First-principles data

[DFT-PBE] orthorhombic NiPdGe₂ in Pmn2₁, superlattice period 2 + 2: ΔH_f = -0.37 eV per atom
[AM05] orthorhombic FeCoB₂ in Pmn2₁ (remark: doubtful: it includes the strain energy of another functional's geometry): ΔH_f = -0.45 eV per atom